Computed values

| crystal | case | method | remark | result |
|---|---|---|---|---|
| F-43m GaAs containing 6.9×10²⁰ cm⁻³ of Hf_Ga defects (3.12% of Ga sites) | regularly spaced neutral dopants, constrained to the pristine r2SCAN cell, no SO coupling | r2SCAN | not checked against measurements; the band is ill-defined, so it's taken as rigid; the sampled k-points may miss some valleys; dopant states pin the Fermi level, so the carrier count is an estimate | EF − E_CBM 0.370 eV |
| hexagonal 2H-WSe2 (P63/mmc) with Se sites 1% occupied by Cl (3.2×10²⁰ dopants/cm³) | layered bulk, periodic dopants (q = 0), undoped r2SCAN+rVV10 cell, w/o SOC | TASK on r2SCAN+rVV10 geometries | not checked against measurements | Fermi level position above the conduction band edge of the undoped host in the rigid-band approximation (RBA) at the same electron count 0.094 eV; rigid-band density of states at the Fermi level of the undoped host at the same electron concentration 6.2e+21 per eV per cm³ |
| Sb_Ti-doped TiO2 anatase (I41/amd) at 3.12% Ti-site occupancy (9.1×10^20 cm^-3) | regularly spaced neutral dopants, constrained to the pristine r2SCAN cell, no SO coupling | LAK on r2SCAN geometries | not checked against measurements | EF − E_CBM 0.299 eV |
| heavily chlorine-doped ZnTe (F-43m, 1.1×10²¹ dopant atoms/cm³ on 6.25% of the tellurium sites) | neutral dopant repeated periodically, cell clamped at the dopant-free r2SCAN+rVV10 lattice, SO coupling ignored | LAK on r2SCAN geometries | not checked against measurements; the sampled k-points may miss some valleys | EF − EC (undoped host with the same number of electrons in jellium) 0.570 eV |
| heavily silicon-doped BAs (F-43m, 2.3×10²¹ dopant atoms/cm³ on 6.25% of the boron sites) | regularly spaced neutral dopants, constrained to the pristine r2SCAN cell, no SO coupling | TASK on r2SCAN geometries | not checked against measurements | EF − EC (undoped host with the same number of electrons in jellium) 0.468 eV |
| heavily silicon-doped GaP (F-43m, 1.5×10²¹ dopant atoms/cm³ on 6.25% of the gallium sites) | regularly spaced neutral dopants, constrained to the pristine r2SCAN cell, no SO coupling | HSE06 on r2SCAN geometries | not checked against measurements | Fermi level position above the conduction band edge of the undoped host in the rigid-band approximation (RBA) at the same electron count 0.336 eV; rigid-band density of states at the Fermi level of the undoped host at the same electron concentration 8.9e+21 per eV per cm³ |
| Zn2SnO4 (P4122) with Ti on 3.12% of the Zn sites (7.7×10²⁰ cm⁻³) | periodic array of neutral dopants, site beside 6 O, at the undoped r2SCAN lattice, no spin-orbit coupling | LAK on r2SCAN geometries | not checked against measurements | EF − E_CBM 0.935 eV |
| zirconium-doped Zn2SnO4 (P4122) (Zr on 3.12% of Zn sites, 7.7 × 10²⁰ Zr atoms per cm³) | periodically repeated neutral dopants, site with 6 O neighbors and point symmetry 2, r2SCAN lattice constants of the pristine host, no SOC | TASK on r2SCAN geometries | not checked against measurements; another form is close in energy, and other methods may prefer it | EF − EC (undoped host with the same number of electrons in jellium) 1.300 eV |
| SrTiO3 in the cubic Pm-3m structure with 6.25% of the Ti atoms replaced by Ta (1.0×10²¹ cm⁻³) | regularly spaced neutral dopants, constrained to the pristine r2SCAN cell, no SO coupling | LAK on r2SCAN geometries | not checked against measurements; forms that distort the whole host were lower | Fermi level position above the conduction band edge of the undoped host in the rigid-band approximation (RBA) at the same electron count 0.147 eV; rigid-band density of states at the Fermi level of the undoped host at the same electron concentration 1.3e+22 per eV per cm³ |
| cubic ZnS (F-43m) with Al on 3.12% of the Zn sites (8.0×10²⁰ cm⁻³) | periodic array of neutral dopants, at the undoped r2SCAN lattice, no spin-orbit coupling | r2SCAN | not checked against measurements | Fermi level position above the conduction band edge of the undoped host in the rigid-band approximation (RBA) at the same electron count 1.010 eV; rigid-band density of states at the Fermi level of the undoped host at the same electron concentration 2.2e+21 per eV per cm³ |
| α-Ga2O3 (R-3c) with Zr on 3.12% of the Ga sites (1.3×10²¹ cm⁻³) | periodic array of neutral dopants, at the undoped r2SCAN lattice, no spin-orbit coupling | r2SCAN | not checked against measurements | Fermi level position above the conduction band edge of the undoped host in the rigid-band approximation (RBA) at the same electron count 1.280 eV; rigid-band density of states at the Fermi level of the undoped host at the same electron concentration 2e+21 per eV per cm³ |